First-principles data

1. wurtzite AlN with Mg on 8.33% of the cation sites and Zr on 8.33% of the cation sites, (0001) film at -2% biaxial strain, one quasi-random Al40Mg4Zr4N48 cell, single domain: PBEsol (remark: the same calculation in r2SCAN+rVV10 missed its lab check) piezoelectric modulus d33,f of a laterally clamped film along the surface normal 4.71 pm/V
2. wurtzite AlN with 25% Mg and 12.5% Ta on the cation sublattice, (0001) film, equibiaxial strain +1%, one SQS realization (Al30Mg12Ta6N48), single polarization domain: LDA (remark: the same calculation in r2SCAN+rVV10 missed its lab check) piezoelectric modulus d33,f of a laterally clamped film along the surface normal 14.77 pm/V
3. gadolinium-doped wurtzite GaN (33.3% of cation sites), (0001) film, equibiaxial strain 0%, one SQS realization (Ga32Gd16N48), single polarization domain: r²SCAN+rVV10 (remark: this method missed its lab check) piezoelectric modulus d33,f of a laterally clamped film along the surface normal 7.08 pm/V
4. Sc-doped polar orthorhombic Hf0.5Zr0.5O2 (Pca2₁) with Sc on 6.25% of cation sites and charge-compensating vacancies on 1.56% of O sites, single-domain (111) epitaxial film at +1% in-plane biaxial strain, single Hf15Zr15Sc2O63 SQS, 1 ∥ long axis, 3 ∥ polarization defined relative to the fluorite phase: LDA (remark: not checked against measurements) piezoelectric modulus d33,f of a laterally clamped film along the surface normal -0.45 pm/V
5. indium-doped wurtzite GaN (33.3% of cation sites), (0001) film, equibiaxial strain -1%, one SQS realization (Ga32In16N48), single polarization domain: LDA (remark: the same calculation in r2SCAN+rVV10 missed its lab check) piezoelectric modulus d33,f of a laterally clamped film along the surface normal 2.41 pm/V
6. wurtzite AlN with 8.33% Ca and 8.33% Ti on the cation sublattice, (0001) film, equibiaxial strain -3%, one SQS realization (Al40Ca4Ti4N48), single polarization domain: PBEsol (remark: the same calculation in r2SCAN+rVV10 missed its lab check) piezoelectric modulus d33,f of a laterally clamped film along the surface normal 3.24 pm/V
7. wurtzite ZnO with Mg on 50% of the cation sites, (0001) film at -3% biaxial strain, one quasi-random Zn24Mg24O48 cell, single domain: LDA (remark: the same calculation in r2SCAN+rVV10 missed its lab check) piezoelectric modulus d33,f of a laterally clamped film along the surface normal 4.20 pm/V
8. calcium-doped wurtzite ZnO (25% of cation sites), (0001) film, equibiaxial strain -1%, one SQS realization (Zn36Ca12O48), single polarization domain: PBEsol (remark: the same calculation in r2SCAN+rVV10 missed its lab check) piezoelectric modulus d33,f of a laterally clamped film along the surface normal 9.87 pm/V
9. Sb-doped polar orthorhombic ZrO2 (Pca2₁) with Sb on 12.5% of cation sites and charge-compensating vacancies on 3.12% of O sites, fully relaxed, one Zr28Sb4O62 special quasirandom structure (SQS), single-domain, x_1 along the long axis and x_3 along P, with P referenced to fluorite: LDA (remark: not checked against measurements; functionals disagree widely) clamped-film piezoelectric coefficient d33,f along c -5.27 pm/V
10. polar o-phase of ZrO2 (space group Pca2_1) doped with Mo at 12.5% of cation sites and charge-balanced by vacancies on 6.25% of cation sites, fully relaxed, one Zr26Mo4O64 special quasirandom structure (SQS), single-domain, x_1 along the long axis and x_3 along P, with P referenced to fluorite: r2SCAN (remark: not checked against measurements; functionals disagree widely) clamped-film piezoelectric coefficient d33,f along c -3.79 pm/V
11. wurtzite AlN with Zn on 8.33% of the cation sites and Hf on 8.33% of the cation sites, (0001) film at -2% biaxial strain, one quasi-random Al40Zn4Hf4N48 cell, single domain: LDA (remark: the same calculation in r2SCAN+rVV10 missed its lab check) piezoelectric modulus d33,f of a laterally clamped film along the surface normal 4.25 pm/V
12. polar o-Hf0.5Zr0.5O2 with 6.25% of the cations replaced by Ti, single-domain (111) epitaxial film at -2% in-plane biaxial strain, single Hf15Zr15Ti2O64 SQS, 1 ∥ long axis, 3 ∥ polarization defined relative to the fluorite phase: LDA (remark: not checked against measurements) piezoelectric modulus d33,f of a laterally clamped film along the surface normal -2.23 pm/V
13. lanthanum-doped wurtzite AlN (33.3% of cation sites), (0001) film, equibiaxial strain +1%, one SQS realization (Al32La16N48), single polarization domain: LDA (remark: the same calculation in r2SCAN+rVV10 missed its lab check) piezoelectric modulus d33,f of a laterally clamped film along the surface normal 6.47 pm/V
14. wurtzite GaN with 8.33% Ca and 8.33% Ti on the cation sublattice, (0001) film, equibiaxial strain +2%, one SQS realization (Ga40Ca4Ti4N48), single polarization domain: r2SCAN (remark: the same calculation in r2SCAN+rVV10 missed its lab check) piezoelectric modulus d33,f of a laterally clamped film along the surface normal 5.14 pm/V
15. lanthanum-doped wurtzite Al0.67Sc0.33N (16.7% of cation sites), (0001) film, equibiaxial strain +2%, one SQS realization (Al24Sc16La8N48), single polarization domain: r²SCAN+rVV10 (remark: this method missed its lab check) piezoelectric modulus d33,f of a laterally clamped film along the surface normal 13.78 pm/V
16. O-substituted wurtzite Al0.75Sc0.25N (anion-site fraction 6.25%) with compensating cation vacancies (cation-site fraction 2.08%), (0001) film, equibiaxial strain +2%, one SQS realization (Al35Sc12N45O3), single polarization domain: LDA (remark: the same calculation in r2SCAN+rVV10 missed its lab check) piezoelectric modulus d33,f of a laterally clamped film along the surface normal 15.99 pm/V
17. polar orthorhombic (Pca21) ZrO2 with Y on 9.38% of the cation sites and V on 9.38% of the cation sites, stress-free, one quasi-random Zr26Y3V3O64 cell, single domain, axis 1 the long one and 3 along the polarization as counted from fluorite: r²SCAN+rVV10 (remark: not checked against measurements; the polar phase is strongly distorted; functionals disagree widely) clamped-film piezoelectric coefficient d33,f along c -26.22 pm/V
18. wurtzite-structure Al0.75Sc0.25N with 6.25% cation-site occupancy by silicon and 2.08% charge-compensating metal-site vacancies, (0001) film, equibiaxial strain 0%, one SQS realization (Al32Sc12Si3N48), single polarization domain: PBEsol (remark: the same calculation in r2SCAN+rVV10 missed its lab check) piezoelectric modulus d33,f of a laterally clamped film along the surface normal 10.90 pm/V
19. wurtzite-structure AlN with 6.25% cation-site occupancy by silicon and 2.08% charge-compensating metal-site vacancies, (0001) film, equibiaxial strain 0%, one SQS realization (Al44Si3N48), single polarization domain: PBEsol (remark: the same calculation in r2SCAN+rVV10 missed its lab check) piezoelectric modulus d33,f of a laterally clamped film along the surface normal 4.66 pm/V
20. wurtzite GaN with B on 4.17% of the cation sites, (0001) film at 0% biaxial strain, one quasi-random Ga46B2N48 cell, single domain: PBEsol (remark: the same calculation in r2SCAN+rVV10 missed its lab check) piezoelectric modulus d33,f of a laterally clamped film along the surface normal 1.81 pm/V
21. HfO2, polar orthorhombic phase (Pca21), ε_biax = +1%, (101) film, monodomain, axes: 1 long, 3 along P (P = 0 in fluorite): PBEsol (remark: not checked against measurements) piezoelectric modulus d33,f of a laterally clamped film along the surface normal -2.88 pm/V
22. orthorhombic Pca2_1 Hf0.5Zr0.5O2 with Al and Sc on 6.25% and 6.25% of the cation sites and compensating V_O on 3.12% of the O sites, fully relaxed, one Hf14Zr14Al2Sc2O62 special quasirandom structure (SQS), single-domain, x_1 along the long axis and x_3 along P, with P referenced to fluorite: LDA (remark: not checked against measurements; a more distorted form of the stress-free polar phase is lower) clamped-film piezoelectric coefficient d33,f along c -5.20 pm/V
23. wurtzite AlN with Sc on 50% of the cation sites, with the dopants filling whole columns along c, stress-free, Al24Sc24N48 cell, single domain: HSE06 (remark: functionals disagree widely) clamped-film piezoelectric coefficient d33,f along c 26.37 pm/V
24. polar orthorhombic (Pca21) Hf0.5Zr0.5O2 with Sn on 6.25% of the cation sites, (001) film at -2% biaxial strain, one quasi-random Hf15Zr15Sn2O64 cell, single domain, axis 1 the long one and 3 along the polarization as counted from fluorite: r²SCAN+rVV10 (remark: not checked against measurements) piezoelectric modulus d33,f of a laterally clamped film along the surface normal -2.43 pm/V
25. lutetium-doped wurtzite GaN (8.33% of cation sites), (0001) film, equibiaxial strain +2%, one SQS realization (Ga44Lu4N48), single polarization domain: r²SCAN+rVV10 (remark: this method missed its lab check) piezoelectric modulus d33,f of a laterally clamped film along the surface normal 4.55 pm/V
26. wurtzite AlN with 8.33% Zn and 8.33% Zr on the cation sublattice, (0001) film, equibiaxial strain 0%, one SQS realization (Al40Zn4Zr4N48), single polarization domain: r2SCAN (remark: the same calculation in r2SCAN+rVV10 missed its lab check) piezoelectric modulus d33,f of a laterally clamped film along the surface normal 5.27 pm/V
27. Mg-doped polar orthorhombic ZrO2 (Pca2₁) with Mg on 3.12% of cation sites and charge-compensating vacancies on 1.56% of O sites, single-domain (001) epitaxial film at -3% in-plane biaxial strain, single Zr31MgO63 SQS, 1 ∥ long axis, 3 ∥ polarization defined relative to the fluorite phase: PBEsol (remark: not checked against measurements; functionals disagree widely) piezoelectric modulus d33,f of a laterally clamped film along the surface normal -0.57 pm/V
28. Ba-doped polar orthorhombic Hf0.5Zr0.5O2 (Pca2₁) with Ba on 6.25% of cation sites and charge-compensating vacancies on 3.12% of O sites, single-domain (001) epitaxial film at +2% in-plane biaxial strain, single Hf15Zr15Ba2O62 SQS, 1 ∥ long axis, 3 ∥ polarization defined relative to the fluorite phase: PBEsol (remark: not checked against measurements) piezoelectric modulus d33,f of a laterally clamped film along the surface normal -7.97 pm/V
29. Ca-doped polar orthorhombic Hf0.5Zr0.5O2 (Pca2₁) with Ca on 6.25% of cation sites and charge-compensating vacancies on 3.12% of O sites, single-domain (111) epitaxial film at 0% in-plane biaxial strain, single Hf15Zr15Ca2O62 SQS, 1 ∥ long axis, 3 ∥ polarization defined relative to the fluorite phase: r2SCAN (remark: not checked against measurements) piezoelectric modulus d33,f of a laterally clamped film along the surface normal -1.88 pm/V
30. polar orthorhombic (Pca21) HfO2 with Ca on 6.25% of the cation sites and compensating vacancies on 3.12% of the O sites, (001) film at -2% biaxial strain, one quasi-random Hf30Ca2O62 cell, single domain, axis 1 the long one and 3 along the polarization as counted from fluorite: LDA (remark: not checked against measurements) piezoelectric modulus d33,f of a laterally clamped film along the surface normal -1.88 pm/V
31. magnesium-doped wurtzite BeO (41.7% of cation sites), zero stress, single Be28Mg20O48 SQS, monodomain state: PBEsol (remark: not checked against measurements) clamped-film piezoelectric coefficient d33,f along c 9.36 pm/V
32. scandium-doped wurtzite AlN (41.7% of cation sites), (0001) film, equibiaxial strain 0%, one SQS realization (Al28Sc20N48), single polarization domain: r²SCAN+rVV10 (remark: not checked against measurements; functionals disagree widely) piezoelectric modulus d33,f of a laterally clamped film along the surface normal 17.14 pm/V